Calculated properties

At the r2SCAN shifted to the HSE06 gap level, Ba3Y2MoO9 (space group C2/c, monoclinic) shows a refractive index extrapolated to infinite wavelength of 2.11, an optical dielectric constant of 4.45, an index of refraction n for 589 nm light of 2.18, an optical anisotropy Δn in the long-wavelength limit of 0.012, a refractive-index anisotropy at 589 nm of 0.010 and an Abbe number of 19.